DFT results

## amorphous WO3 with 4.1 OH per nm² (a model of tungsten's native oxide) versus amorphous SiO2 with 4.1 OH per nm², initial uptake of MoOCl4 with no inhibitor, precursor at 10 Pa
transition-state theory on ωB97M-V//r2SCAN+rVV10 (no better than guessing on published processes) results
remark: r2SCAN+rVV10 missed its lab check on sticking probabilities; first steps on ideal surfaces, not a film's selectivity; one patch of a glass that a learned potential made; the slab has a lower form; this approach missed its lab check on selectivity; uptake on oxidised W may be too low
base-10 logarithm of the oxidized-W-to-SiO2 uptake rate ratio at 250 °C: -1.8
base-10 logarithm of the oxidized-W-to-SiO2 uptake rate ratio at 400 °C: -1.2
base-10 logarithm of the oxidized-W-to-SiO2 uptake rate ratio at 550 °C: -0.7

## gas-phase reaction of W(CO)5 with HCl giving the oxidative-addition product WHCl(CO)5
PW6B95-D3(BJ)//ωB97X-D3(BJ) results
remark: the same calculation in ωB97M-V missed its lab check on activation energies
298 K activation enthalpy for the singlet channel measured from the separated-reactant asymptote: -22.1 kJ mol⁻¹

## amorphous In-Ga-Zn oxide (In:Ga:Zn = 2:1:1), O atom (bonded to 1 In, 1 Ga and 1 Zn at 1.85 to 2.19 Å), defect-free, quenched sample 3
LAK on r2SCAN geometries results
remark: such values missed their lab check; a learned potential made the glass
¹⁷O quadrupolar coupling constant C_Q: 3.22 MHz

## monolayer MoS2, after replacing 8.6 S per nm² by Cl, reaction S(surface) + 1/2 Cl2(g) → Cl(surface) + 1/2 S2(g), 1.40 nm² cell
HSE06//r2SCAN+rVV10 results
remark: not checked against measurements; a rebuilt layer, which a real surface needn't reach
ΔEr averaged over coverage from 0 to this value: 1.21 eV

## Cu native-oxide surrogate, Cu2O(100) with 5.6 bridging OH per square nanometer, reaction Mo(MeCp)(CO)2(NO) → Mo(MeCp)(CO)(NO)* + CO (Mo(MeCp)(CO)2(NO) = dicarbonyl(methylcyclopentadienyl)(nitrosyl)molybdenum), at a gas pressure of 10 Pa, in a 1.43 nm² simulation cell
transition-state theory on rev-vdW-DF2//r2SCAN+rVV10 results
remark: this method missed its lab check on sticking probabilities; with estimated vibrations
log10 of the net turnover frequency in s⁻¹ at 150 °C, neglecting competing reactions: -12.4
log10 of the net turnover frequency in s⁻¹ at 250 °C, neglecting competing reactions: -10.4
log10 of the net turnover frequency in s⁻¹ at 350 °C, neglecting competing reactions: -9.0
log10 of the net turnover frequency in s⁻¹ at 450 °C, neglecting competing reactions: -8.0

## tetragonal Hf2Pt3 (I4/mmm), relaxed using the r2SCAN functional
LAK results
remark: the lattice has imaginary phonons at 295 K in one or more functionals
ballistic conductance per unit area across the (001) plane: 0.421 ×10¹⁵ S/m²
ballistic conductance per unit area across the (100) plane: 0.582 ×10¹⁵ S/m²
ballistic conductance per unit area across the (110) plane: 0.632 ×10¹⁵ S/m²
ballistic conductance per unit area across the (101) plane: 0.580 ×10¹⁵ S/m²
ballistic conductance per unit area across the (111) plane: 0.629 ×10¹⁵ S/m²

## clean InP(110) surface, reaction Si2H6(g) → SiH3* + SiH3* (dissociative adsorption; SiH3 goes to the In atom and SiH3 to the P atom) at two top atoms that surface each other across a trough (bare In and bare P), periodic cell with a 1.47 nm² cross section
r2SCAN+rVV10 results
remark: charges from the smooth valence density
total Bader charge of the atoms that came from the gas (at the transition state): 0.03 e
total Bader charge of the atoms that came from the gas (with the products adsorbed): 0.41 e

## dangling bond on a Si atom back-bonded to three Si, near the interface between SiO2 and Si-strained Si0.75Ge0.25(001), 0.8 Å into the Si0.75Ge0.25 from interface 2, total charge 0, reaction: Si• + HCl → Si-Cl + H
HISS results
remark: one path at one site in one model; the released atom ends up bonded, not free; not checked against measurements
formation energy of the initial state from the neutral dangling bond and gas-phase HCl: 1.26 eV
transition-state energy relative to the isolated neutral dangling bond and gas-phase HCl: 1.82 eV
final-state energy on the reaction path, measured from the unreacted neutral dangling bond and isolated HCl: 0.41 eV
reaction energy at infinite separation of reactants and products: 1.14 eV

## reaction Ni(Me-amd)2* → Ni(CH3NC(CH3)NCH2)(Me-amd)* + H* on Ni-terminated δ-Ni2Si(100) (axes b < a < c), Me-amd: N,N'-dimethylacetamidinate
harmonic transition-state theory on optB88-vdW//rev-vdW-DF2 results
remark: the same calculation in rev-vdW-DF2 missed its lab check on barriers
log10(kf/s⁻¹) at 200 °C: 4.9
log10(kf/s⁻¹) at 300 °C: 6.3
log10(kf/s⁻¹) at 400 °C: 7.3
log10 of the backward rate constant in site⁻¹ s⁻¹ at 300 °C and unit coverages: 7.4
log10 of the reactive sticking coefficient at 300 °C: 0.0

## tetragonal (P42/nmc) ZrO2 with La on 6.25% of the cation sites and Nb on 6.25% of the cation sites, stress-free, one quasi-random Zr28La2Nb2O64 cell
HSE06 on r2SCAN+rVV10 geometries results
remark: not checked against measurements
highest occupied electronic level measured from that of the polar Pca2_1 structure, with energies lined up at the anions: -0.14 eV
anion-aligned conduction band edge, with the polar Pca21 phase's conduction band edge as zero: 0.05 eV

## HCHO adspecies on the Al termination of Al3Ti(110)
optB88-vdW//rev-vdW-DF2 results
remark: the same calculation in rev-vdW-DF2 missed its lab check on binding energies
harmonic free energy of adsorption at 10 Pa and 200 °C: -0.38 eV
harmonic free energy of adsorption at 10 Pa and 300 °C: -0.12 eV
harmonic free energy of adsorption at 10 Pa and 400 °C: 0.14 eV

## (101) surface of α-cristobalite SiO2 with a single-silanol density of 4.9 nm⁻², O atom (in Cl3H3HfO4Ta; bonded to H and Ta; donating an H bond to O) of the adsorbed product of the step Ta-O-H* + HfCl4 → Ta-O-HfCl3* + HCl (earlier: TaCl5 binds at O-H and loses Cl as HCl, then H2O replaces the grafted group's Cl with OH, releasing HCl (four times)), adsorbed at a surface density of 0.61 × 10¹⁴ per cm²
PBEsol ΔSCF on r2SCAN+rVV10 geometries results
remark: not checked against measurements; the product may have lower forms
O 1s binding energy shift relative to O bonded to 2 H in gas-phase H2O: -2.42 eV